Compound; Symmetry; Functional; Lowest zone-centre optic mode frequency (negative when imaginary) [cm⁻¹]
Ti2AlC; R3m; PBEsol; 167.7
ordered MgSe0.5Te0.5; P3m1; HSE06; 50.67